Ni3Sn2 (Pnma), interstitial C by r2SCAN meta-GGA → binding energy E_b of one inserted C atom -2.22 eV, partial atomic volume of a single added C atom 11.0 Å^3, net cell magnetic moment change ΔM for one added C atom 0.00 μB